AlCo2NiPt2(110) surface (space group P4mm), 5.7 Å film by GGA-PBEsol => mean density of states in a window of roughly ±0.2 eV centred on EF 1.296 states/eV per atom, degree of spin polarisation around EF -54.07 %, largest local spin magnetic moment μ_spin 2.081 μB
AuCa2Mg (space group P4/mmm) by HSE (remark: doubtful) => mean density of states in a window of roughly ±0.2 eV centred on EF 0.583 states/eV per atom
W2Mo3 (space group I4/mmm), (110) surface, 4.4 Å film by HSE => mean density of states in a window of roughly ±0.2 eV centred on EF 0.669 states/eV per atom
HfPtZn(100) surface (space group Cmcm), 4.3 Å film by vdW-DF-cx (remark: doubtful) => mean density of states in a window of roughly ±0.2 eV centred on EF 0.736 states/eV per atom